{"compound": "bare Ru(0001) versus amorphous HfO2 with 6.7 OH per nm²", "system": "initial uptake of tetrakis(dimethylamido)hafnium after the inhibitor C6H6 (100 Pa; a layer with a one-molecule gap in each cell wherever it stays), precursor at 10 Pa", "method": "transition-state theory on rev-vdW-DF2//r²SCAN+rVV10 (no better than guessing on published processes)", "remark": "this method missed its lab check on sticking probabilities; first steps on ideal surfaces, not a film's selectivity; one patch of a glass that a learned potential made; the limits are for a further step that takes 1 s or no time; this approach missed its lab check on selectivity; uptake on Ru(0001) is rough", "lower bound on log10(r_uptake on Ru(0001) / r_uptake on HfO₂) at 150 °C": -8.0, "upper limit of log10 of the uptake rate on Ru(0001) over that on HfO₂ at 150 °C": -6.9}